We ran r²SCAN+rVV10 on an N atom (bonded to N, and to 2 Cu of the surface) of intact adsorbed N2O on clean Cu(100) surface (adsorbed at a surface density of 0.99 × 10¹⁴ per cm²) (remark: at best metastable, as a reacted form is lower) and found that its bond length N-N is 1.26 Å, its shortest bond length N-Cu (to the surface) is 1.89 Å, its longest bond length N-Cu (to the surface) is 1.94 Å and its height above the adsorbate-free surface's top heavy atom is 1.3 Å.
We ran r²SCAN on HSE06 geometries on Au on Si's site next to In on Si's site in diamond cubic Si (Fd-3m) (charge +1, spin 1/2, about Cs symmetry, nucleus: Si with 3 Si at 2.33 to 2.35 Å and 1 In at 2.54 Å, 6.27 Å from the atom with the most spin) (remark: the isotropic part lacks core polarization) and found that its isotropic ²⁹Si hyperfine coupling a is -16.7 MHz and its axial ²⁹Si hyperfine coupling b (A∥ = a + 2b) is -7.00 MHz.
When an ordered monolayer of the thiol C10H5F17S (R-SH → RS* + ½ H2, R = 1H,1H,2H,2H-perfluorodecyl) on bare Rh(111) surface (Γ = 2.3 molecules nm⁻², 1/cell) is calculated with rev-vdW-DF2, the number of gauche bonds in the tails is 0 per cell, the mean number of bonds to the surface is 3 per molecule and the mean bond length from the molecule's S to the surface's Rh is 2.48 Å.
When a Ga atom (bonded to 4 O; 3.91 Å from the defect) at an O vacancy holding two H (charge +2; as one H on metal and a hydroxyl; the missing O was bonded to 2 In and 2 Zn; nearest metals In at 2.1 Å, In at 2.1 Å, Zn at 2.2 Å, Zn at 2.5 Å and Ga at 3.4 Å) in melt-quenched amorphous InGaZnO₄ (quench rate 3 K/ps) is calculated with HSE06 on r²SCAN geometries (remark: such values missed their lab check; a learned potential made the glass), the quadrupole coupling C_Q of ⁷¹Ga is 12.6 MHz.
When a free-standing 1.7 nm thick (110) film of AuAl2 (Fm-3m) (8 atomic layers, 300 K, current along [001]) is calculated with RPBE on rescaled r²SCAN geometries (remark: not checked against measurements), the ballistic conductance per width (Fermi level shifted by -0.2 eV) is 14.3 G₀/nm, the ballistic conductance per width (Fermi level shifted by -0.1 eV) is 14.5 G₀/nm, the ballistic conductance per width (Fermi level shifted by +0.1 eV) is 14.0 G₀/nm and the ballistic conductance per width (Fermi level shifted by +0.2 eV) is 13.2 G₀/nm.
We ran HSE06 on r²SCAN geometries on a Ga atom (neighbours O at 1.91, 1.95, 1.97, 1.97, 1.99 and 2.32 Å; nearest metal Ga at 2.80 Å; 2.36 Å from the defect) at interstitial H (charge +1; as a hydroxyl; nearest metals Ga at 2.3 Å, Ga at 2.4 Å, Ga at 2.7 Å, Ga at 2.9 Å and Ga at 3.1 Å) in a-GaZnO (Ga:Zn = 5:1) (remark: such values missed their lab check; a learned potential made the glass) and found that its quadrupole coupling C_Q of ⁷¹Ga is 11.3 MHz and its field-gradient asymmetry η is 0.05.
We ran rev-vdW-DF2 on the surface reaction Ru(acac)3(ads) → Ru(acac)2(ads) + acac(ads) on Ru(101̄5) at an initial Al coverage of 5.9 nm⁻² (1.69 nm² cell, acac: acetylacetonate) (remark: a lower path, on which other bonds change too, may exist) and found that its Ru-O distance in the transition state (breaking bond) is 2.35 Å, its magnitude of the transition state's imaginary frequency (rigid slab) is 144 cm-1, its net Bader charge on the adsorbate in the transition state is -2.17 e and its zero-point correction to the forward barrier is -0.08 eV.
We ran r²SCAN on substitutional Be on the Ga site (Be_Ga) in wurtzite gallium nitride (charge -1, C3v symmetry, local vibrational mode: the 2nd highest of 2, in a phonon gap) and found that its share of the mode's kinetic energy (on the defect's Be) is 0.30, its share of the mode's kinetic energy (on an N 1.83 Å from the defect's Be, the higher in share of 2 such) is 0.28, its share of the mode's kinetic energy (on an N 1.82 Å from the defect's Be, the higher in share of 2 such) is 0.08, its share of the mode's kinetic energy (on an N 1.83 Å from the defect's Be, the lower in share of 2 such) is 0.07, its share of the mode's kinetic energy (on an N 1.82 Å from the defect's Be, the lower in share of 2 such) is 0.06 and its angle of the motion from the c axis (for the defect's Be) is 3 degrees.
We ran transition-state theory with Eckart tunneling on r²SCAN-D4//ωB97X-D3(BJ) on the gas-phase protolysis WCl6 + CH3C(O)OH → W(CH3C(O)O)Cl5 + HCl (remark: the same calculation in ωB97M-V missed its lab check on rates; part of the path wasn't followed, so the barrier may be higher) and found that its log10 of the rate constant in cm³ molecule⁻¹ s⁻¹ (100 °C, high-pressure limit) is -26.0, its log10 of the rate constant in cm³ molecule⁻¹ s⁻¹ (200 °C, high-pressure limit) is -23.6, its log10 of the rate constant in cm³ molecule⁻¹ s⁻¹ (300 °C, high-pressure limit) is -22.0 and its log10 of the rate constant in cm³ molecule⁻¹ s⁻¹ (400 °C, high-pressure limit) is -20.8.
When an O atom (bonded to 3 In and 1 Zn at 1.88 to 2.24 Å) in amorphous mixed oxide of indium, gallium and zinc in the atomic proportions 4:1:1 (non-defective cell, melt-quench realization 7) is calculated with r²SCAN with semicore states (remark: such values missed their lab check; a learned potential made the glass), the quadrupole coupling C_Q of ¹⁷O is -1.11 MHz.
We ran r²SCAN-D4/SMD//B3LYP-D4 on the reaction in which H₂O₂ oxidizes the Si-Si bond of the silicon model cluster Si(SiH₃)F₂-SiH₃ in water (multistep oxidation in 1 M etchant with 6 extra explicit solvent waters) (remark: this method missed its lab check; the change with temperature is unreliable) and found that its log10 of the Eyring rate per bond in s⁻¹ (80 °C, 1 mol/L of etchant) is 7.8.
We ran PBEsol on randomly placed Ag atoms on Al sites in Al3Sc (Pm-3m) (12.0 per 100 lattice sites, or 16% of the Al sites) and found that its root-mean-square displacement of the atoms from their lattice sites is 0.05 Å and its largest principal strain against the perfect crystal at equal volume (in any cell, uncertain by up to 2 points) is 0.2 %.
When the reaction SiH3(g) + H* → SiH4(g) (abstraction by a radical) at a surface Ge atom on (2×1) phase of H-covered Ge(001) (2.56 nm² surface cell) is calculated with r²SCAN+rVV10 (remark: not checked against measurements), the reaction energy (from the separated reactants to the separated products) is -0.82 eV, the reaction energy (from the separated reactants to the adsorbed products, before desorption) is -1.05 eV and the desorption energy of the gaseous product is 0.23 eV.
When the Be–Sn complex (Be_In–Sn_In) in zinc-blende indium phosphide (F4̄3m, #216) (charge 0, Cs symmetry, local vibrational mode: the 2nd highest of 6) is calculated with r²SCAN, the harmonic wavenumber is 449 cm-1 and the harmonic wavenumber (64-site cell, one k-point) is 444 cm-1.
We ran r²SCAN+rVV10 with HSE06 band edges on Bi on As's site in In3AlAs4 (P-43m) (an ordered alloy, with the pure elements as reservoirs) (remark: not checked against measurements) and found that its formation energy with Fermi level in mid gap is 1.14 eV and its most stable charge with Fermi level in mid gap is 0.00 e.
When the vapor-phase protolysis WO₂Cl₂ + CH₃CH(CH₃)OH -> WO₂(CH₃CH(CH₃)O)Cl + HCl is calculated with ωB97M-V//ωB97X-D3(BJ) (remark: this method missed its lab check on transition metals' reaction enthalpies), the reaction enthalpy at 298 K is -12.0 kJ/mol, the Gibbs energy of reaction at 100 °C and 1 bar is -1.3 kJ/mol, the Gibbs energy of reaction at 200 °C and 1 bar is 2.3 kJ/mol, the Gibbs energy of reaction at 300 °C and 1 bar is 5.8 kJ/mol and the Gibbs energy of reaction at 400 °C and 1 bar is 9.4 kJ/mol.
When the reaction N(surface) + H2O(g) + 1/2 H2(g) → O(surface) + NH3(g) on initially bare ZrN(100), after replacing 4.8 N per nm² by O (0.84 nm² cell) is calculated with r²SCAN+rVV10 (remark: not checked against measurements), the mean reaction energy (from zero up to this coverage) is -0.29 eV and the mean reaction energy (from 2.4 per nm² up to this coverage) is -0.24 eV.
We ran transition-state theory on RPBE with PBEsol's prefactor on a single silver adatom at an A-type step, with its square microfacet, on Ti(0001) (remark: the same calculation in r2SCAN+rVV10 missed its lab check on barriers; the prefactor is assumed, and may be tenfold off) and found that its rate per path of descending the step by exchange (25 °C) is 4.4 s⁻¹, its rate per path of descending the step by exchange (100 °C) is 910 s⁻¹, its rate per path of descending the step by exchange (250 °C) is 400000 s⁻¹ and its rate per path of descending the step by exchange (400 °C) is 1.2e+07 s⁻¹.
We ran ωB97X-D3(BJ) on the gas-phase oxidative-addition TS for RhCl₃ + HBr → RhHBrCl₃ (triplet pathway) and found that its magnitude of the imaginary frequency is 628 cm-1, its total Hirshfeld charge on the first reactant's atoms is 0.04 e and its net spin population on the first reactant's atoms is 2.00.
We ran r²SCAN+rVV10//rev-vdW-DF2 on the reaction Mo(CH2CHCH2)Cp(CO)2* → MoCp(CO)2* + CH2CHCH2* on Mo(110) precovered with 4.6 NH per nm² (surface cell area 1.75 nm²) (remark: the same calculation in rev-vdW-DF2 missed its lab check on clean surfaces' barriers; the barrier may be too high, as the path starts above the reactants' lowest state; the saddle has no imaginary mode on a rigid slab) and found that its activation barrier from the adsorbed reactant is 0.54 eV and its energy of the transition state relative to the gas-phase reactant is -4.71 eV.
We ran DD-PBE0 on HSE06 geometries on the C–Ge complex (C_O–Ge_Al) in corundum (alumina) (charge 0, spin 1/2, about C1 symmetry, nucleus: Al with 5 O at 1.85 to 2.03 Å and 1 C at 2.00 Å, 2.0 Å from the atom with the most spin) (remark: the isotropic part lacks core polarization) and found that its isotropic ²⁷Al hyperfine coupling a is 27.3 MHz and its axial ²⁷Al hyperfine coupling b (A∥ = a + 2b) is 4.88 MHz.
When Si_Hf in the TaC(001)–m-HfO₂(001)–TaC(001) capacitor stack (3.2 Å from the electrode's outer plane at interface 1, in the monoclinic HfO2, at a site bonded to 1 C + 5 O, 7.5×10¹³ per cm²) is calculated with r²SCAN (remark: one site in one model; the defect moves or rebonds away from this site; includes another atom's leaving its site), the number of Bader electrons that the electrode gains from the defect is -0.68, the length of the Si atom's shortest bond, to O is 1.660 Å and the Bader charge of the Si atom is 2.02 e.
When the reaction of H₂SO₅ with SiH(OH)-Si in aqueous solution (Si-Si bond oxidation, (100)-like edge of a Si10 cage cluster capped with H) (3 more explicit waters, c(etchant) = 1 mol/L, etchant preassembled, oxidation in multiple steps) is calculated with ωB97M-V/SMD//B3LYP-D4 (remark: this method missed its lab check), the Gibbs energy barrier at 25 °C (largest rise from the reactants or any minimum reached first) is 104.0 kJ/mol and the log10 of the Eyring rate per bond in s⁻¹ (25 °C, 1 mol/L of preassociated etchant) is -5.4.
When the metal atom (of those within 4 Å) whose 1s level changes most at interstitial H (charge +1) in amorphous In-Ga-Zn oxide (In:Ga:Zn = 3:2:1) is calculated with r²SCAN (remark: such values missed their lab check; a learned potential made the glass; some sites include a lasting rearrangement of the glass), the size of the quadrupole coupling C_Q of ⁶⁷Zn (mean over 4 sites where that is Zn) is 33.6 MHz, the size of the quadrupole coupling C_Q of ⁶⁷Zn (lowest of 4 sites where that is Zn) is 11.5 MHz, the size of the quadrupole coupling C_Q of ⁶⁷Zn (highest of 4 sites where that is Zn) is 53.7 MHz, the scatter (1σ) of the size of the quadrupole coupling C_Q of ⁶⁷Zn (over 4 sites where that is Zn) is 20.0 MHz, the size of the quadrupole coupling C_Q of ⁷¹Ga (mean over 16 sites where that is Ga) is 19.2 MHz and the size of the quadrupole coupling C_Q of ⁷¹Ga (lowest of 16 sites where that is Ga) is 12.3 MHz.
When a Zn atom (bonded to 4 O; 3.77 Å from the defect) at interstitial H (charge -1; as H on metal; nearest metals Zn at 1.6 Å, Ga at 1.7 Å, Ga at 3.5 Å, In at 3.5 Å and In at 3.6 Å) in amorphous mixed oxide of indium, gallium and zinc in the atomic proportions 1:1:2 is calculated with r²SCAN (remark: not checked against measurements; a learned potential made the glass; usually not the lowest form at this charge; without the cell's charged background, about 0.2 eV higher per unit of positive charge; with the core hole its sign may differ), the initial-state Zn 1s binding-energy shift (relative to its element's mean in the defect-free film) is 0.56 eV and the initial-state Zn 1s binding-energy shift (relative to the same atom without the defect) is -0.12 eV.
When substitutional Ti on the B site (Ti_B) in cubic boron nitride (BN) (F4̄3m, #216) (total spin moment of 1 μB in the 0 charge state and 2 μB in the -1 charge state) is calculated with DD-r²SCAN (remark: such values missed their lab check), the vertical emission energy if radiative (electron capture at charge 0) is 0.44 eV, the vertical photoionization energy (electron release from charge -1) is 1.44 eV, the vertical emission energy if radiative (hole capture at charge -1) is 5.24 eV and the vertical photoionization energy (hole release from charge 0) is 6.24 eV.
We ran RPBE//rev-vdW-DF2 on the reaction 8/3 Ni2Al3(s) + NiCp(NO)(g) → 1/3 Al2O3(s) + 19/3 NiAl(s) + AlN(s) + 15/4 C(s) + 5/4 CH4(g) (remark: this method missed its lab check, putting depositions too far uphill) and found that its electronic reaction energy is -8.76 eV, its reaction free energy with each gas at 1 bar (200 °C) is -8.62 eV, its reaction free energy with each gas at 1 bar (300 °C) is -8.58 eV and its reaction free energy with each gas at 1 bar (400 °C) is -8.54 eV.
When the recoil ejection of O from the surface of fluorinated MgO(111), with 13.1 bridging F per nm² (kick along the outward normal to the O atom, which has 6 O-Mg bonds to the surface and lies 2.18 Å below the highest atom, 0.91 nm² cell at 0 K) is calculated with r²SCAN+rVV10 on r²SCAN geometries (remark: not checked against measurements), the frozen-atom removal energy (to take neutral O far away with every atom frozen) is 10.36 eV.
When a free-standing (001) slab of monoclinic (P21/c) ZrO₂ with 6 cation layers (2×1 lateral cell (54 Å²), no adsorbates, 2 substitutional Nd at Zr sites and 1 V_O, dopants in the subsurface cation layer) is calculated with r²SCAN+rVV10 (remark: not checked against measurements; includes a lasting rearrangement of the host), the mean change on doping in the bond vectors of cation layer 1 (counted from the face near the dopants) is 0.74 Å, the mean change on doping in the bond vectors of cation layer 2 (counted from the face near the dopants) is 0.49 Å, the mean change on doping in the bond vectors of cation layer 3 (counted from the face near the dopants) is 0.11 Å, the mean change on doping in the bond vectors of cation layer 4 (counted from the face near the dopants) is 0.04 Å, the mean change on doping in the bond vectors of cation layer 5 (counted from the face near the dopants) is 0.01 Å and the mean change on doping in the bond vectors of cation layer 6 (counted from the face near the dopants) is 0.01 Å.
We ran r²SCAN+rVV10 on S-site Sc in free-standing 2H-MoS₂ single layer and found that its most stable charge with Fermi level in mid gap is 0.00 e.
When substitutional Si on the Hf site (Si_Hf) in HZO (HfZrO₄) (Cmmm, #65) is calculated with HSE06 (remark: the carriers may be the host's own; a charge may not be stable; the host's gap may be too narrow), the transition level below conduction band (0/-2) is 0.38 eV.
When the etch step (*O)3Si(OH) + HF(g) + NH3(g) → (*O)3SiF + H2O(g) + NH3(g) (HF replacing OH, with NH3 as the proton's relay) on α-quartz SiO2(10-10) with 7.6 vicinal silanols per nm² (1.31 nm² cell) is calculated with HSE06-D3(BJ)//r²SCAN+rVV10 (remark: not checked against measurements), the reaction energy (from the separated reactants to the separated products) is 0.06 eV, the reaction energy (from the separated reactants to the adsorbed products, before desorption) is -1.15 eV and the desorption energy of both gaseous products is 1.21 eV.